First-principles data

hybrid DFT (HSE06) predicts that In2Cu2SeS3 in C2 (carriers: holes) has a smallest HSE06-calculated vertical energy distance from the hole band to the next band near the VB edge of 0.01 eV.